Computed values

According to PBEsol+DMFT, La2NiN2 (Fmmm, No. 69) has a largest long-lived d-shell local moment in the paramagnetic state of 0.029 μ_B, a largest instantaneous d-shell magnetic moment of 0.868 μ_B and a quasi-particle mass in units of the bare band mass of 1.095.